Computed values

crystal	symmetry	case	functional	result
SnSi6C	P3m1	at 15 GPa	mBEEF	volume per atom 16.8 Å^3/atom
Sn5Pb3Si2 (tin lead silicide)	Cm	-	PET-MAD-S 1.6 (machine-learned potential)	min. optical phonon freq. at Γ (imag. as negative) 16.70 1/cm